DFT results

PET-OMat-S+D3(BJ) (machine-learned potential) gives In3GaTe2S2 in P3m1, trigonal a compression modulus of 29 GPa. PET-OMAD-S (machine-learned potential) gives Pt2BiSn intermetallic in P-6m2, hexagonal a compression modulus of 121 GPa.